Simulation summary

Task: estimate the DD-PBE0 on HSE06 geometries result for Hf on Si's site next to Hf on Si's site in α-quartz SiO2 (P3221) (charge +1, spin 1/2, about C1 symmetry, nucleus: Hf with 4 O at 1.90 to 2.08 Å, part of the defect, 2.08 Å from the atom with the most spin).
Answer: net spin on the atom (in its Voronoi cell) -0.003 electrons

Task: estimate the HSE06 result for a pair made of indium replacing gallium and lithium replacing gallium in β-Ga2O3 (charge -1, spin 1/2, on the Ga site with 4 O at a mean 1.84 Å and the Ga site with 6 O at a mean 2.00 Å, about C1 symmetry, nucleus: Ga with 4 O at 1.78 to 1.88 Å, 3.23 Å from the atom with the most spin).
Answer: net spin on the atom (in its Voronoi cell) -0.001 electrons and net p spin on the atom (in its PAW sphere) -0.001 electrons